DFT results

Crystal  Space group  System  Theory  Remark  Result  lab value
FeSeSN₃Cl₂  P1̄  -  vdW-DF  -  calculated E_gap 0.23 eV  -
Zr₄N₃  Cmmm  biaxially strained by +1.2% in the (001) plane  r2SCAN meta-GGA  -  electronic density of states near the Fermi level (within about 0.2 eV) 0.406 states/eV per atom; E_strained − E_unstrained 4.954 meV/atom; average in-plane normal stress (+ tensile, − compressive) 4.879 GPa  -
LaCu₅  F4̄3m  -  r2SCAN meta-GGA  -  ΔH_f -0.09 eV per atom  LaCu5 (P6/mmm): formation enthalpy = -75.7 kJ/mol (298 K)
ZnRhSi2  P4/nmm  +4.5% uniaxial strain along [010]  r2SCAN meta-GGA  -  mean atomic volume 14.7 Å³/atom  -
FeNiAs  P6̄2m  -  PBEsol+DMFT  not the ground state  calculated E_gap 0.00 eV  -
NaInSe₂  R3̄m  -  GW (G₀W₀@PBE)  -  calculated minimum direct energy gap 2.149 eV  -
YRu₂P₂  P4/nmm  -  r2SCAN meta-GGA  -  ΔH_f -1.05 eV per atom  -
ordered InTe₀.₅Se₀.₅  P6̄m2  -  r²SCAN+D3(BJ)  -  electron effective mass m* 0.09 m0  -